Simulation summary

SevenNet-0 (machine-learned potential) predicts that Zn₃S₂Se (100) [#44] (7.6 Å film) has a surface energy of 0.4 J/m2.